First-principles data

r2SCAN gives GaAs (space group F-43m) (in shear on (001) along [100], other stresses relaxed) a minimum Ga–As distance at maximum stress among atoms that are neighbors in the unstrained crystal of 2.41 Å and a longest Ga-As distance at maximum stress among pairs that are neighbours in the undeformed lattice of 2.60 Å.